an unsupported 3-cation-layer slab model of the rutile (P42/mnm) TiO<sub>2</sub> (110) surface (bare) was studied in r²SCAN+rVV10 (remark: this method missed its lab check), where its change from the bulk in the spacing between cation layers 1 and 2 (counted from the surface, mean of both faces) equals 0.1 %.
Within DD-r²SCAN, a nearest-neighbor B<sub>Ga</sub>–F<sub>i</sub> pair in gallium nitride (in its lowest form at each charge) (remark: not checked against measurements) is found to have a transition level above valence band (0/-1) of 2.30 eV, a pressure coefficient of the transition level's height above the valence band (0/-1) of 10 meV/GPa and a pressure coefficient of the transition level's depth below the conduction band (0/-1) of 28 meV/GPa.
An In atom (bonded to 6 O; 3.93 Å from the defect) at an O vacancy holding one H (charge +1; as H on metal; the missing O was bonded to 1 Ga and 2 Zn; nearest metals Ga at 1.5 Å, Zn at 2.0 Å, Zn at 2.6 Å, Ga at 2.9 Å and Ga at 2.9 Å) in melt-quenched amorphous InGaZnO<sub>4</sub> (quench rate 3 K/ps) was studied in LAK on r²SCAN geometries (remark: such values missed their lab check, which had only other elements; a learned potential made the glass; includes a lasting rearrangement of the glass), where its quadrupole coupling C_Q of ¹¹⁵In equals 190 MHz.
Cl on O's site in amorphous In-Ga-Zn oxide (In:Ga:Zn = 2:2:1) (at an O site originally bonded to Ga at 1.93 Å, In at 2.09 Å, Zn at 2.15 Å, In at 2.15 Å, Fermi level at the conduction band minimum, against ½Cl2 and ½O2) was studied in HISS (remark: a learned potential made the glass; not checked against measurements; one site in one model; includes a lasting rearrangement of the glass), where its formation energy (charge -1) equals 3.27 eV.
the gas-phase ion-pair formation e⁻ + ReO2H → ReO2⁺ + H⁻ + e⁻ was studied in CCSD(T)//ωB97X-D3(BJ) (remark: not checked against measurements; a ground state's spin is unsure), where its thermochemical threshold energy at 0 K equals 11.72 eV.
V_O near the a-Al<sub>2</sub>O<sub>3</sub>/a-InGa<sub>3</sub>Zn<sub>2</sub>O<sub>8</sub> interface (3.9 Å into the amorphous InGa3Zn2O8 from interface 2, at a site bonded to 2 Ga + 1 Zn) was studied in hybrid DFT (HSE06) (remark: one site in one model; the glass itself may hold the carrier; a lower structure may be missing; this method missed its lab check; includes rebonding), where its mass-weighted displacement ΔQ between the charge states (+2/0) equals 19.6 amu^½ Å.
Va<sub>Y</sub> in yttrium monosilicide (space group Cmcm, no. 63) was studied in DFT (r2SCAN) (remark: this method missed its lab check on diffusion in compounds; a lower path may exist), where its migration barrier (along b) equals 2.62 eV and its activation energy of diffusion, formation plus migration (along b, stoichiometric crystal at 300 °C) equals 4.70 eV.
Within PBE0-D3(BJ)//ωB97X-D3(BJ), gaseous VOBr2 (name: dibromooxovanadium) (remark: not checked against measurements) is found to have an adiabatic ionization energy of 9.65 eV, a vertical electron affinity of 2.69 eV, an adiabatic electron affinity of 3.00 eV and an anion vertical detachment energy of 3.32 eV.